crystal	case	method	remark	removal energy (at the easiest site found, with any ligands taken from the surface) [eV]
4H-SiC(0001), with one H on each top Si atom, after adsorbing 6.1 HCl per nm²	removal of one surface atom as CCl4(g), 0.98 nm² cell	r²SCAN+rVV10	not checked against measurements; a rebuilt layer, which a real surface needn't reach; an upper bound; on the hexagonally stacked one of this polytype's two terraces	7.98